Simulation summary

wurtzite GaN [P6₃mc, no. 186], fluorine in an interstitial position next to an arsenic dopant on a nitrogen site, Q = 0, S = 1/2, point group ~Cs by PBEsol on HSE06 geometries (remark: this charge is never the stable one) -> total arsenic spin population 0.33 electrons, total fluorine spin population 0.12 electrons, total gallium spin population 0.20 electrons, total nitrogen spin population 0.34 electrons
zinc-blende GaAs [F-43m], Zn on Ga's site next to a vacancy of As, charge +1, spin 1/2, about Cs symmetry by r2SCAN on HSE06 geometries (remark: this charge is never the stable one) -> total arsenic spin population 0.27 electrons, total gallium spin population 0.69 electrons, total zinc spin population 0.04 electrons